Crystal  Space group  Case  Method  Remark  Result  experimental value
MnSe  P-3m1  +1% biaxial strain in the (0001) plane  LDA+U  -  largest single-site spin moment (m_max) 4.336 Bohr magnetons  -
Ni2V2O7 (nickel pyrovanadate)  C2/c  -  r2SCAN+rVV10  not the ground state  largest single-site spin moment (m_max) 1.630 Bohr magnetons  -
FeOF (iron oxyfluoride)  P41212  -  HSE03  not the ground state  largest single-site spin moment (m_max) 4.143 Bohr magnetons  FeOF (P42/mnm): ordered moment = 4.8 μB (for Fe, 4.2 K)
KVSe2O8  C2/m  -  SCAN  -  largest single-site spin moment (m_max) 1.804 Bohr magnetons  -
KCuPS4  I-4  -  mBEEF  -  largest single-site spin moment (m_max) 0.374 Bohr magnetons  -
CsOsF6 (cesium hexafluoroosmate(V))  R-3m  uniaxial strain ∥ [1-100]: +1%  OFR2  -  largest single-site spin moment (m_max) 2.154 Bohr magnetons  -
ZnMoF6  R-3  -  HSE06  -  largest single-site spin moment (m_max) 1.738 Bohr magnetons  -
Tl2MnSnTe4  I-42m  +2% isotropic strain within the (001) plane  r²SCAN  -  largest single-site spin moment (m_max) 4.372 Bohr magnetons; strain energy per atom 3.168 meV atom⁻¹; direction-averaged in-plane stress σip (positive for tension) 0.785 GPa  -
Ti2Co3Ni2Al3  P4mm  pressurized to 6 GPa  PBEsol  doubtful: the run may have ended in a false, metastable or unconverged electronic or spin state  largest single-site spin moment (m_max) 0.000 Bohr magnetons  -
FeSbO4  I41md  spins alternating (001) planes  SCAN  -  largest single-site spin moment (m_max) 4.096 Bohr magnetons  -
CuWO3F2  P21/m  pressurized to 16 GPa  r²SCAN  -  largest single-site spin moment (m_max) 0.739 Bohr magnetons  -
CdMnSe2  Cm  +1.6% isotropic strain within the (001) plane  PBEsol  -  largest single-site spin moment (m_max) 4.167 Bohr magnetons; strain energy per atom 3.168 meV atom⁻¹; direction-averaged in-plane stress σip (positive for tension) 1.264 GPa  -
MnS6F2  C2/m  -3.6% biaxial strain in the (010) plane  rev-vdW-DF2  -  largest single-site spin moment (m_max) 4.425 Bohr magnetons; strain energy per atom 14.62 meV atom⁻¹; direction-averaged in-plane stress σip (positive for tension) -3.443 GPa  -
SO4  C2/c  -  rVV10  -  largest single-site spin moment (m_max) 0.406 Bohr magnetons  -
Sr3NiO4  R-3c  -  PBEsol  -  largest single-site spin moment (m_max) 1.251 Bohr magnetons  -
VSb3Se8  R-3m  -  HSE06+D3(BJ)  -  largest single-site spin moment (m_max) 2.057 Bohr magnetons  -